formula	space group	method	result
orthorhombic CuScSb2S5	No. 36	r²SCAN+rVV10	formation energy from the elements -0.83 eV atom⁻¹
tetragonal ordered Ta2Se0.5S0.5	No. 99	r²SCAN+rVV10	Fermi-level density of states 0.59 per eV per atom
tetragonal HfPdPtZn	No. 119	r2SCAN	formation energy from the elements -0.85 eV atom⁻¹
Li2CaNpBr8	P-1	r²SCAN+rVV10	net magnetization 0.095 T
hexagonal YMg7	No. 187	r2SCAN	hyperbolic bandwidth 0.00 eV; interband ε_2 averaged over 800–2500 nm 54
tetragonal Ni2ZnAl	No. 123	r2SCAN	atomic volume 11.7 A^3/atom
tetragonal Ra2ZrSe4	No. 139	r²SCAN+rVV10 shifted to the HSE06 gap	n_o(589 nm) 3.38; refractive index along the c axis at 589 nm 3.23
B1 yttrium phosphide	-	r2SCAN	interband imaginary permittivity ε″ at 3 eV 8.9; interband imaginary permittivity ε″ at 5 eV 8.6